| Compound | Symmetry | Case | Theory | Remark | Energy to exchange two nearby atoms [eV] |
|---|---|---|---|---|---|
| Rh2Zn11 intermetallic | No. 217 | rhodium–zinc anti-site defect pair, charge: 0 | r2SCAN meta-GGA | - | 0.24 |
| Y4RuCu3 | P4/mmm | Cu and Ru on each other's sites, charge: 0 | r2SCAN meta-GGA | - | 0.03 |
| Y3Ni4B4C3 | No. 139 | boron–nickel anti-site defect pair, charge: 0 | r2SCAN meta-GGA | - | 2.79 |
| titanium silicide (Ti5Si4) | No. 62 | silicon–titanium anti-site defect pair, charge: 0 | r2SCAN meta-GGA | - | 4.09 |
| Ag6AuSn2 intermetallic | No. 15 | silver–tin anti-site defect pair, charge: 0 | r2SCAN meta-GGA | - | -0.05 |
| neodymium copper germanide (NdCu2Ge2) | No. 139 | copper–germanium anti-site defect pair, charge: 0 | r2SCAN meta-GGA | - | 1.51 |
| magnesium titanium nitride (MgTi3N4) | No. 65 | magnesium–titanium anti-site defect pair, charge: 0 | r2SCAN meta-GGA | - | 0.06 |
| SrAu2Sn2 | P4/nmm | Au and Sn on each other's sites, charge: 0 | r2SCAN meta-GGA | - | 0.78 |
| B27 titanium monosilicide | - | silicon–titanium anti-site defect pair, charge: 0 | r2SCAN meta-GGA | - | 4.79 |
| ZrAu2 intermetallic | No. 139 | gold–zirconium anti-site defect pair, charge: 0 | r2SCAN meta-GGA | - | 2.12 |
| HfNi2Si2 | I4/mmm | Ni and Si on each other's sites, charge: 0 | r2SCAN meta-GGA | - | 2.08 |
| Ni3N | P6322 | N and Ni on each other's sites, charge: 0 | r2SCAN meta-GGA | ends as another defect, in which an exchanged atom lies far from the site that it was given | 4.79 |
| Mg3ZnGa intermetallic | No. 12 | gallium–zinc anti-site defect pair, charge: 0 | r2SCAN meta-GGA | - | -0.02 |
| BaSrTa2O7 | Immm | Ba and Sr on each other's sites, charge: 0 | r2SCAN meta-GGA | - | 0.53 |
| barium chromium sulfide (BaCrS2) | No. 129 | barium–chromium anti-site defect pair, charge: 0 | r2SCAN meta-GGA | ends as another defect, in which an exchanged atom lies far from the site that it was given | 4.23 |
| Ba3Ti2O7 | Fmm2 | Ba and Ti on each other's sites, charge: 0 | r2SCAN meta-GGA | - | 5.37 |
| NiGe2 | Cmce | Ge and Ni on each other's sites, charge: 0 | r2SCAN meta-GGA | - | 1.67 |
| η-Ti4Ni2O | - | nickel–titanium anti-site defect pair, charge: 0 | r2SCAN meta-GGA | - | 1.57 |
| niobium diarsenide | No. 12 | arsenic–niobium anti-site defect pair, charge: 0 | r2SCAN meta-GGA | ends as another defect, in which an exchanged atom lies far from the site that it was given | 4.43 |
| calcium gadolinium oxide (Ca3Gd4O9) | No. 146 | calcium–gadolinium anti-site defect pair, charge: 0 | r2SCAN meta-GGA | Another defect let the crystal relax to a form that is 2 meV per atom lower, so the crystal is unstable at 0 K, and these numbers are for the undistorted form | 0.05 |
| LaNi3 intermetallic | No. 166 | lanthanum–nickel anti-site defect pair, charge: 0 | r2SCAN meta-GGA | - | 1.61 |
| Ag2MgSnS4 | I-4 | Ag and Mg on each other's sites, charge: 0 | r2SCAN meta-GGA | - | 0.37 |
| Ti2Ga intermetallic | No. 194 | gallium–titanium anti-site defect pair, charge: 0 | r2SCAN meta-GGA | - | 1.57 |
| hexagonal GST124 | No. 166 | germanium–antimony anti-site defect pair, charge: 0 | r2SCAN+rVV10 | - | 0.09 |